At the DFT (r2SCAN) level, an O atom (bonded to 2 In and 2 Zn; 3.40 Å from the defect) at an O vacancy holding one H (charge +1; as H on metal; the missing O was bonded to 2 In and 2 Zn; nearest metals In at 1.8 Å, In at 2.1 Å, Zn at 2.4 Å, Zn at 2.7 Å and Zn at 2.9 Å) in amorphous In-Ga-Zn oxide (In:Ga:Zn = 5:1:6) (remark: such values missed their lab check; a learned potential made the glass; includes a lasting rearrangement of the glass) shows a quadrupole coupling C_Q of ¹⁷O of 2.20 MHz and a field-gradient asymmetry η of 0.40.
According to r²SCAN on HSE06 geometries, the Al_C–C_i center in C in No. 227 (charge 0, spin 1/2, about C1 symmetry, nucleus: C with 3 C at 1.33 to 1.44 Å, part of the defect and with the most spin) (remark: in a test radical the isotropic part was over 25% off the all-electron value) has an isotropic ¹³C hyperfine coupling a of 139 MHz and an axial ¹³C hyperfine coupling b (A∥ = a + 2b) of 83.1 MHz.
At the LAK on r²SCAN geometries level, an O atom (bonded to 3 Ga; 3.33 Å from the defect) at an O vacancy (charge +2; the missing O was bonded to 3 Ga; nearest metals Ga at 2.0 Å, Ga at 2.1 Å, Ga at 2.7 Å, Ga at 2.9 Å and Ga at 3.3 Å) in amorphous Ga-Zn oxide (Ga:Zn = 5:1) (remark: such values missed their lab check; a learned potential made the glass; includes a lasting rearrangement of the glass) shows a quadrupole coupling C_Q of ¹⁷O of 4.07 MHz.
At the PBEsol on HSE06 geometries level, Ga on Al's site next to Mg on Al's site in theta-Al2O3 in C2/m (charge 0, spin 1/2, on the Al site with 4 O at a mean 1.77 Å and the Al site with 6 O at a mean 1.93 Å, about C1 symmetry, nucleus: Ga with 4 O at 1.82 to 1.84 Å, part of the defect, 4.23 Å from the atom with the most spin) (remark: HSE06, which gave the structure, may spread the hole too far) shows a quadrupole coupling eQVzz/h of ⁶⁹Ga of 16.3 MHz and a net spin on the atom (in its Voronoi cell) of 0.000 electrons.
According to DFT (r2SCAN), Hf on Ge's site next to Si on Ge's site in α-quartz GeO2 in P3121 (charge 0, C1 symmetry, local vibrational mode: the 7th highest of 9, in a phonon gap) (remark: its lab check passed, but had no case like this) has a harmonic wavenumber of 396 cm-1 and a harmonic wavenumber (³⁰Si in place of ²⁸Si at the defect's Si) of 393 cm-1.
At the RPBE ΔSCF on r²SCAN+rVV10 geometries level, a C atom (bonded to 3 H and In) of intact adsorbed InMe3 on structurally distorted (100)-oriented cubic TaN with a bare surface (surface coverage 0.65 nm⁻²) (remark: its lab check passed, but had no case like this; the thin slab distorts; the surface is metastable, as it has a lower form; the slab is probably too thin, so it may be 0.4 eV off; at best metastable, as a reacted form is lower) shows a core-level C 1s binding energy (from the Fermi level, calibrated to one measured line) of 284.40 eV.
At the rev-vdW-DF2 level, single-layer GaSe-structured AlS atop a polar single layer of α-In2Se3-structured Ga2S3 (1×1 on 1×1 supercells, polar layer strained to fit, its dipole pointing away from the GaSe-type AlS on its sixfold side) (remark: not checked against measurements) shows a valence band offset (GaSe-type AlS's edge minus the polar layer's) of 0.469 eV, a valence band edge of GaSe-type AlS relative to the vacuum below the polar layer of -4.962 eV, a conduction band offset (GaSe-type AlS's edge minus the polar layer's) of 0.847 eV and a conduction band edge of GaSe-type AlS relative to the vacuum below the polar layer of -2.873 eV.
According to DFT (r2SCAN), an In atom (bonded to 5 O; 2.61 Å from the defect) at an O vacancy (charge +2; the missing O was bonded to 3 In and 1 Ga; nearest metals In at 2.0 Å, In at 2.0 Å, Ga at 2.2 Å, In at 2.6 Å and Ga at 3.7 Å) in amorphous indium gallium oxide with an atomic In:Ga ratio of 3:1 (remark: such values missed their lab check, which had only other elements; a learned potential made the glass) has a quadrupole coupling C_Q of ¹¹⁵In of -151 MHz and a field-gradient asymmetry η of 0.29.
At the DFT (r2SCAN) level, an H atom (of a hydroxyl; nearest O at 0.979 and 1.93 Å; its O has Zn at 2.00 Å (which has 5 O), In at 2.26 Å (6 O), In at 2.33 Å (6 O)) at an O vacancy holding two H (charge +2; as one H on metal and a hydroxyl; the missing O was bonded to 3 In and 1 Ga; nearest metals Ga at 1.8 Å, In at 2.2 Å, In at 2.5 Å, In at 2.8 Å and In at 3.6 Å) in amorphous oxide with a metal composition of In:Ga:Zn = 10:1:1 (remark: such values missed their lab check, which had only other elements; a learned potential made the glass; includes a lasting rearrangement of the glass) shows a quadrupole coupling C_Q of ²H of 0.251 MHz and a field-gradient asymmetry η of 0.04.
At the PBEsol on r²SCAN geometries level, Pt interstitial in a-Ti42Si8N50 (atom relaxed after insertion at the largest voids, unweighted mean over sites) (remark: not checked against measurements; a learned potential made the glass; the glass settled further at some sites) shows a solution energy (against bulk Pt) of -0.49 eV.
According to PBEsol on rescaled r²SCAN geometries, the C–C complex, with each C sitting off-centre in its own Ni vacancy, in NiSi in No. 62 (MnP type structure, 96-site supercell, 2.78 Å apart, on lattice sites 2.65 Å apart, sharing no host neighbours, one C beside 3 Si and 1 Ni, one C beside 4 Si) (remark: not checked against measurements; may include binding to the vacancy beside C; the interaction reaches far, so further shells and periodic images may matter) has a binding energy (positive if they attract) of 0.688 eV.
According to DD-RSH-CAM, Pt on Y's site in rhombohedral YOF in R-3m (remark: a further charge may be stable) has a lowest stable charge of -3 e.